compound	symmetry	system	method	remark	integrated spin density summed over all Al sites [electrons]	integrated spin density summed over all N sites [electrons]	integrated spin density summed over all Si sites [electrons]
wurtzite AlN	P63mc	Si on Al's site next to a vacancy of Al, charge +1, spin 3/2, about C1 symmetry	PBEsol on HSE06 geometries	the ground state is unsure	0.07	2.93	0.00